DFT results

Crystal & Space group & System & Functional & Remark & Result \\
\hline
ordered HfS$_{0.75}$Te$_{0.25}$Se & - & sheet & PBEsol & - & ionization potential 5.18 eV \\
Pb$_4$SnSe$_5$ & C2/m & neutral missing lead atom (site 2 of 2), 30 atoms per supercell & PBEsol & doubtful: the moment doesn't fit the electron count, so bands are partly filled on this k-mesh & net spin moment of the cell 0.723 μB; largest spin moment on one atom 0.055 μB \\
GeSb$_2$Te$_4$ & R-3m & (10-11) surface plane, t$_{film}$ = 7.3 Å & PBEsol & - & mean distance to the nearest neighbour 2.821 Å; distance between the film's outermost nuclei 7.406 Å; shortest distance between two atoms 2.713 Å \\
SnO$_2$ & P3$_1$21 & (10-10) surface plane, t$_{film}$ = 7.6 Å & PBEsol & - & mean distance to the nearest neighbour 1.965 Å; distance between the film's outermost nuclei 5.672 Å; shortest distance between two atoms 1.917 Å \\